Simulation summary

[r²SCAN+rVV10, against HSE06's band edges] CaSnN2 (R-3m), tin-site aluminum: Al acceptor level above the valence band maximum = 0.36 eV, ionisation energy of the defect's deepest level with respect to the closer band edge = 0.36 eV
[r²SCAN+rVV10, against HSE06's band edges] MgSnN2 (R-3m), tin-site aluminum: Al acceptor level above the valence band maximum = 0.41 eV, ionisation energy of the defect's deepest level with respect to the closer band edge = 0.41 eV